{"compound": "gas-phase reaction W(OMe)5 → WH(OMe)4 + HCHO", "method": "transition-state theory on r2SCAN-D4//PBE0-D3(BJ)", "remark": "not checked against measurements; the saddle lies below the separated products; the functionals disagree widely", "log10 k∞ (s⁻¹) at 400 °C": 0.9}